formula  space group  functional  result
RaMgCl4  I41/a  DFT-HSE06  theoretical bandgap 6.51 eV
fluorite-type Al2Cu  -  DFT-r2SCAN  magnetization M 0.00 μB per atom
Ba4IrO7  C2  DFT-r2SCAN  theoretical bandgap 0.97 eV
tetragonal ordered Sn0.5Si0.5O2  I4_1/amd, tetragonal  r²SCAN, without spin-orbit coupling, over all directions  electron band mass 0.31 m0